Compound; Symmetry; System; Method; TC from Jij fitted to energies of spin configurations [K]; experiment
Tl2CrBr4; Cmce; -; r2SCAN+rVV10 fit to orders, Monte Carlo; 304; -
Fe2VO4; Imma; transition: Curie; r2SCAN+U fit to orders, Monte Carlo; 378; Fe2VO4 (spinel, Fd-3m): Curie temperature = 458 K